{"formula": "MgSn2Sb2", "sg": "Cmc21", "xc": "the Boltzmann equation for a metal (on r²SCAN's electron-phonon coupling, with PBEsol's spin-orbit correction)", "mean free path of electrons at 300 K in r2SCAN, with any correction for spin-orbit coupling [nm]": 4.3, "phonon-limited resistivity at 300 K in r2SCAN, with any correction for spin-orbit coupling [μΩ cm]": 199.86, "resistivity at 300 K of a square wire 8 nm wide in r2SCAN, with any correction for spin-orbit coupling [μΩ cm]": 172.3, "Drude lifetime of the electrons at 300 K in r2SCAN, with any correction for spin-orbit coupling [fs]": 7.5, "ratio of the highest to the lowest resistivity by direction": 3.59, "phonon-limited resistivity at 300 K along the best direction [μΩ cm]": 127.95}
{"formula": "tetragonal W2AgTmO8", "sg": "I-4", "xc": "r2SCAN", "shear modulus [GPa]": 32, "Young's modulus [GPa]": 87}
{"formula": "orthorhombic RuW3Ta4", "sg": "Pmmm", "xc": "the Boltzmann equation for a metal (r²SCAN, scaled by Ziman's formula, with PBEsol's spin-orbit correction)", "phonon-limited resistivity at 77 K by Ziman's formula in r2SCAN, with any correction for spin-orbit coupling [μΩ cm]": 1.12}
{"formula": "monoclinic CuSrSbOSe2", "sg": "P21/m", "xc": "r²SCAN+rVV10", "calculated band gap [eV]": 1.31}
{"formula": "tetragonal Al4RhCaSi2 (103) surface", "sg": "P4/mmm", "xc": "r2SCAN", "surface energy [J/m2]": 1.11}
{"formula": "orthorhombic TiMn2O4", "sg": "Pnma", "measured": "TiMn2O4 (tetragonal, P4122): formation enthalpy -1750 kJ/mol (298 K)", "xc": "r²SCAN+U", "formation energy [eV/atom]": -2.52}
{"formula": "tetragonal Ti6CN2 (103) surface", "sg": "P42/mnm", "xc": "r2SCAN", "work function [eV]": 2.93}
{"formula": "orthorhombic RhSc3Si3", "sg": "Pnma", "xc": "PBEsol", "formation energy [eV/atom]": -1.03}
{"formula": "hexagonal AlFe3Si2 (21-30) surface", "sg": "P6/mmm", "xc": "r2SCAN", "work function [eV]": 4.12}
{"formula": "monoclinic Be2ZnTe3", "sg": "Cc", "xc": "strained cells' stresses (r²SCAN)", "longitudinal modulus, as AMSET was given it [GPa]": 103}
{"formula": "Mg5VO6", "sg": "C2/m", "xc": "r²SCAN+U", "free path beyond which half of the heat is carried at 300 K by the Boltzmann equation in r2SCAN+U [nm]": 66.0, "share of the heat-carrying phonons' scattering that is by four-phonon collisions at 300 K by the Boltzmann equation in r2SCAN+U [%]": 6.3}
{"formula": "tetragonal Ag2SrGeS4", "sg": "I-42m", "xc": "r2SCAN", "formation energy [eV/atom]": -0.88}
{"formula": "Tb2O2Te", "sg": "I4/mmm", "xc": "r2SCAN", "bulk modulus [GPa]": 87}
{"formula": "tetragonal Rh2LaGeP", "sg": "P4/nmm", "xc": "r2SCAN", "bulk modulus [GPa]": 155}
{"formula": "orthorhombic Cu2PSe3", "sg": "Imm2", "xc": "r2SCAN", "bulk modulus [GPa]": 64}
{"formula": "orthorhombic MgSiN2", "sg": "Pna21", "xc": "r²SCAN+rVV10", "formation energy [eV/atom]": -1.43}